DFT results

The recoil ejection of CuCl from the surface of (111)-oriented copper with 1.5 × 10¹⁴ chlorine atoms/cm² added to its bare surface (kick along the outward normal to the group CuCl as a whole with ligands that it shared with its neighbours, which has 9 Cu-Cu and 2 Cl-Cu bonds to the surface and whose Cu lies 1.84 Å below the highest atom, 0.66 nm² cell at 0 K, one trajectory after a recoil of 4.85 eV) was studied in r2SCAN molecular dynamics, where its CuCl center-of-mass kinetic energy along the surface normal at 199.4 fs equals 0.34 eV.